Calculated properties

Within r2SCAN, from the optical spectrum, rhombohedral LiCa3F6 (lithium calcium fluoride) (#166) is found to have a conduction-electron plasma energy of 1.87 eV.
Within r2SCAN, from the optical spectrum, Li7Sn3 (P21/m) is found to have a conduction-electron plasma energy of 3.30 eV.
Within PBEsol, from the optical spectrum, cubic Li-Mg-Au-In compound LiMgAuIn (#216) (wavelength: 633, thickness: 10) is found to have a conduction-electron plasma energy of 7.12 eV.
orthorhombic Li-Zn compound LiZn2 (#63) was studied in r2SCAN, from the optical spectrum, where its conduction-electron plasma energy equals 7.71 eV.
Within r2SCAN, from the optical spectrum, rhombohedral Zr2Al4C5 (zirconium aluminum carbide) (#166) is found to have a conduction-electron plasma energy of 2.35 eV.
NiB (Cmcm) was studied in r2SCAN, from the optical spectrum, where its conduction-electron plasma energy equals 5.11 eV.
AcNbO3 (Imma) (wavelength: 633, thickness: 200) was studied in PBEsol, from the optical spectrum, where its conduction-electron plasma energy equals 4.17 eV.
hexagonal ScAl2B6 (scandium aluminum boride) (#191) (wavelength: 555, thickness: 10) was studied in PBEsol, from the optical spectrum, where its conduction-electron plasma energy equals 5.76 eV.
Within PBEsol, from the optical spectrum, tetragonal LaCuSb2 (lanthanum copper antimonide) (#129) (wavelength: 633, thickness: 10) is found to have a conduction-electron plasma energy of 4.68 eV.
tetragonal ThPtSi (thorium platinum silicide) (#109) was studied in r2SCAN, from the optical spectrum, where its conduction-electron plasma energy equals 3.07 eV.
Within r2SCAN+rVV10, from the optical spectrum, tetragonal Lu2SbO2 (#139) is found to have a conduction-electron plasma energy of 5.07 eV.
trigonal Li4H3 (lithium hydride) (#164) was studied in r2SCAN, from the optical spectrum, where its conduction-electron plasma energy equals 3.16 eV.
trigonal CaAlSi3 (calcium aluminum silicide) (#156) (wavelength: 200, thickness: 10) was studied in r2SCAN, from the optical spectrum, where its conduction-electron plasma energy equals 4.93 eV.
Within r2SCAN, from the optical spectrum, trigonal Sc-Zr-Co compound ScZr2Co3 (#164) is found to have a conduction-electron plasma energy of 4.48 eV.
Within PBEsol, from the optical spectrum, tetragonal Ba-Rh-Al compound BaRh2Al2 (#139) (wavelength: 633, thickness: 10) is found to have a conduction-electron plasma energy of 4.69 eV.
Within r2SCAN, from the optical spectrum, trigonal Ni3Si5P (#156) is found to have a conduction-electron plasma energy of 4.57 eV.